compound  symmetry  case  method  remark  result
Mg₃Pt₃Zn₂  #71  under biaxial strain of +1% in the (001) plane  r²SCAN  -  electronic density of states near the Fermi level (within about 0.2 eV) 0.244 states/eV per atom; E_strain 1.581 meV per atom; mean in-plane stress σ∥ (positive = tensile) 1.594 GPa
CoPd2Zn  P4mm  -  mBEEF  -  electronic density of states near the Fermi level (within about 0.2 eV) 0.506 states/eV per atom; average vF 4.681 10⁵ m/s; near-EF spin polarization -25.41 %; largest single-site spin moment (m_max) 1.929 Bohr magnetons
TiNiCo₂  #123  fixed TiRhCo₂ cell  AM05  -  electronic density of states near the Fermi level (within about 0.2 eV) 0.928 states/eV per atom; average vF 2.236 10⁵ m/s; near-EF spin polarization -74.86 %; largest single-site spin moment (m_max) 0.935 Bohr magnetons
Rb₂NbBr₆  #225  -  r²SCAN  -  electronic density of states near the Fermi level (within about 0.2 eV) 1.119 states/eV per atom; G_VRH 7.28 GPa; isotropic Young's modulus in the Voigt–Reuss–Hill (VRH) scheme 18.66 GPa; stiffness matrix element C11 20.54 GPa; stiffness matrix element C12 11.03 GPa; stiffness matrix element C44 9.69 GPa
Hf₃ZrC₂  #6  +2% strain applied along the [010] axis  WC  -  electronic density of states near the Fermi level (within about 0.2 eV) 0.557 states/eV per atom
Ga₂Al₃NSb₄  #160  -  r²SCAN  -  electronic density of states near the Fermi level (within about 0.2 eV) 0.102 states/eV per atom
Cs2RbNbOF5  I4mm  +1% biaxial strain in the (100) plane  TM  -  electronic density of states near the Fermi level (within about 0.2 eV) 0.549 states/eV per atom
Hf₄C₃S  #65  -  rSCAN  -  electronic density of states near the Fermi level (within about 0.2 eV) 0.219 states/eV per atom
Co₄PtRh₃  #160  pressurized to 10 GPa  GGA-PBEsol  -  electronic density of states near the Fermi level (within about 0.2 eV) 1.229 states/eV per atom; near-EF spin polarization -16.04 %; largest single-site spin moment (m_max) 1.758 Bohr magnetons
fcc Ir  Fm-3m  +4.5% shear strain between [110] and [001]  r2SCAN-L  -  electronic density of states near the Fermi level (within about 0.2 eV) 0.998 states/eV per atom; average vF 7.311 10⁵ m/s; E_strain 23.10 meV per atom; shear stress component 11.33 GPa
IrAgCuAl₅  #156  -  LDA  -  electronic density of states near the Fermi level (within about 0.2 eV) 0.344 states/eV per atom
ZnZrPd₂  #194  fixed MgZrPd₂ cell  r²SCAN  -  electronic density of states near the Fermi level (within about 0.2 eV) 0.560 states/eV per atom; G_VRH 36.48 GPa; isotropic Young's modulus in the Voigt–Reuss–Hill (VRH) scheme 99.17 GPa; stiffness matrix element C11 170.8 GPa; stiffness matrix element C12 91.28 GPa; stiffness matrix element C13 82.18 GPa
InY2Pd3  P4/mmm  -  HSE  doubtful: the k-mesh, or the interpolation on it, may be too coarse  electronic density of states near the Fermi level (within about 0.2 eV) 0.442 states/eV per atom
CoNiW2P4  P-3m1  -  GGA-PBEsol  -  electronic density of states near the Fermi level (within about 0.2 eV) 0.317 states/eV per atom
ZnAuSb  #186  +3% biaxial strain parallel to (0001), zero out-of-plane strain  HSE  -  electronic density of states near the Fermi level (within about 0.2 eV) 0.243 states/eV per atom
CaFe₂Si₂  #139  -1% strain applied along the [001] axis  GGA-PBEsol  -  electronic density of states near the Fermi level (within about 0.2 eV) 0.872 states/eV per atom; near-EF spin polarization -38.36 %; largest single-site spin moment (m_max) 0.647 Bohr magnetons; magnetocrystalline anisotropy energy (positive for an easy axis) -0.010 meV per atom; MAE density (easy axis if positive) -0.107 MJ/m³; orbital part of the moment on the most strongly magnetic element 0.017 Bohr magnetons